Simulation summary

| Formula | Space group | Case | Functional | Remark | Net p spin on the atom (in its PAW sphere) [electrons] |
|---|---|---|---|---|---|
| α-Al2O3 | R-3c | Zr on Al's site next to Zr on Al's site, charge +1, spin 1/2, about D3 symmetry, nucleus: O with 2 Al at 1.86 Å and 2 Zr at 2.16 Å, 2.16 Å from the atom with the most spin, mean of 3 alike | HSE06 | - | 0.015 |
| monoclinic ZrO2 | P21/c | Ge on Zr's site next to Y on Zr's site, charge 0, spin 1/2, about C1 symmetry, nucleus: O with 1 Ge at 1.87 Å, 1 Zr at 2.19 Å and 1 Y at 2.59 Å, 2.2 Å from the atom with the most spin | HSE06 | a lower, rearranged state exists | 0.377 |
| alpha-quartz SiO2 | P3_221, no. 154 | Ir(Si) center, charge -2, spin 1/2, about C1 symmetry, nucleus: O with 1 Si at 1.58 Å and 1 Ir at 1.98 Å, 1.98 Å from the atom with the most spin | HSE06 | - | 0.060 |
| AlN | - | B(Al)-B(Al) pair, charge -1, spin 1/2, about C1 symmetry, nucleus: N with 1 B at 1.58 Å and 3 Al at 1.91 to 1.92 Å, 1.58 Å from the atom with the most spin | HSE06 | this charge is never the stable one | 0.013 |
| tetragonal HfSiO4 | I4_1/amd, no. 141 | P(Si)-N(O) pair, charge -1, spin 1/2, about C1 symmetry, nucleus: O with 1 P at 1.55 Å and 2 Hf at 2.24 Å, 2.24 Å from the atom with the most spin | HSE06 | this charge is never the stable one | -0.002 |